Simulation summary

Task: estimate the rev-vdW-DF2 result for TiSSe (space group P3m1, No. 156) (on the lattice of HfSSe).
Answer: computed Eg (direct) 0.241 eV

Q: What does r²SCAN give for CdZn3SeTe3 (space group P3m1) (at 4.5 GPa)?
A: The V/N is 27 Å3/atom.

Task: estimate the GGA-PBEsol result for LiAu3 (space group Pm-3m, No. 221) (on the lattice of NiAu3).
Answer: longitudinal sound velocity vl (polycrystalline) 3.580 km/s, speed of sound (shear waves, polycrystal) 1.608 km/s and elastic Debye temperature θD 217.1 K

Task: estimate the GGA-PBE result for TaMoC2 (space group P-3m1, No. 164).
Answer: basal-plane ρλ 8.715 10⁻¹⁶ Ω m² and out-of-plane (c-axis) ρλ product 9.665 10⁻¹⁶ Ω m²

Task: estimate the rigid-ion Morse (force field) result for Ba2SnTiO6 (space group Fm-3m, No. 225) (-1% uniaxial strain along [001]).
Answer: V/N 13 Å3/atom

Q: What does GGA-PBEsol give for stannite copper manganese tin sulfide (space group I-42m, No. 121) (+1.5% biaxial strain in the (001) plane, other dimensions held) (remark: doubtful)?
A: The E_strain is 4.345 meV atom⁻¹.

Q: What does mBJ give for YLuTa2O8 (space group C2, No. 5) (-2.4% biaxial strain in the (001) plane) (remark: doubtful)?
A: The hole effective mass (harmonic mean over directions) is 2.622 m₀.

Q: What does PBE+D3(BJ) give for Zn2NCl (space group P3m1, No. 156)?
A: The a is 3.444 angstrom, the lattice parameter c is 6.463 angstrom, the volumetric mass density is 4.508 g/cm³, the mean nearest-neighbour distance is 2.055 angstrom, the shortest N nearest-neighbour distance is 1.884 angstrom and the longest N–X distance (X = first-shell neighbor) is 2.006 angstrom.